pyrite platinum pernitride by DFT (r2SCAN) -> bulk over shear modulus 1.57, longitudinal sound speed 6.70 km/s, transverse sound speed 3.93 km/s, mean sound speed 4.36 km/s, Debye temperature 617 K, minimum lattice thermal conductivity 1.8 W/(m K)
Gd7Ti8O26 in P1 by r2SCAN+U -> volume 13.0 Å³/atom
LiTaO3 in P4/mbm by DFT (r2SCAN) -> electron density of states mass 1.4 m_e, effective density of conduction states at 300 K 4.3e+19 per cm³, distance to the next conduction band 0.00 eV, hole mass 1.8 m_e, hole density of states mass 4.0 m_e, effective density of valence states at 300 K 2e+20 per cm³
Li$_8$InO$_6$ in R-3, #148 by DFT (r2SCAN) -> calculated whole band gap of the insulating spin 5.28 eV
Li$_2$CuO$_2$F in C2/m, #12 by DFT (r2SCAN) -> distance to the next valence band 0.00 eV
Sr2NiAuIn4 in Amm2 by DFT (r2SCAN) -> elastic constant (C11) 89.7 GPa, elastic constant (C12) 50.0 GPa, elastic constant (C13) 25.0 GPa, elastic constant (C22) 96.9 GPa, elastic constant (C23) 39.9 GPa, elastic constant (C33) 60.1 GPa
thallium(I) orthoborate in P6$_3$/m, #176 by DFT (r2SCAN) -> elastic constant (C11) 49.6 GPa, elastic constant (C12) 10.0 GPa, elastic constant (C13) 19.9 GPa, elastic constant (C33) 33.8 GPa, elastic constant (C44) 10.2 GPa
PbP$_7$ in P2$_1$/c, #14 by DFT (r2SCAN) -> bulk over shear modulus 1.44, longitudinal sound speed 4.06 km/s, transverse sound speed 2.44 km/s, mean sound speed 2.70 km/s, Debye temperature 284 K, minimum lattice thermal conductivity 0.62 W/(m K)
Ta$_4$C$_3$ in R3m, #160 by DFT (r2SCAN) -> unscreened plasma energy of free electrons 2.09 eV, least unscreened plasma energy over polarisations 1.83 eV, lowest plasmon 23.54 eV, sunlight absorbed by an opaque piece 44 %, daylight through a 10 nm film 23 %, width of hyperbolic range 0.00 eV
Cu$_6$GaSn in P-6m2, #187 by DFT (r2SCAN) -> wavelength (dip in reflectance) 610 nm, reflectance (dip in reflectance) 39 %
Sr$_2$MnPt$_3$As$_4$ in P-4m2, #115 by DFT (r2SCAN) -> nearest neighbours (Pt–As) 2.52 Å, nearest neighbours (Mn–As) 2.62 Å, nearest neighbours (Sr–As) 3.34 Å
Cr$_3$N$_2$ in R-3c, #167 by DFT (r2SCAN) -> elastic constant (C11) 318 GPa, elastic constant (C12) 85.8 GPa, elastic constant (C13) 120 GPa, elastic constant (C33) 363 GPa, elastic constant (C44) 121 GPa, elastic constant (C14) -5.2 GPa
FrBiPo$_2$ in R-3m, #166 by r2SCAN+rVV10 -> energy above hull 0.0 meV/atom, density 8.02 g/cm³, formation energy with spin-orbit coupling -0.457 eV/atom
Pd6PtIn in C2/m by DFT (r2SCAN) -> states at the Fermi level 0.98 per eV per atom
Rb(HF)(H₂PO₄) in Pna2₁ by DFT (r2SCAN) -> nearest neighbours (H–F) 1.01 Å, nearest neighbours (H–O) 1.02 Å, nearest neighbours (P–O) 1.50 Å, nearest neighbours (Rb–F) 2.82 Å
Ni3Zn2Si in Cmmm by DFT (r2SCAN) -> bulk modulus 175 GPa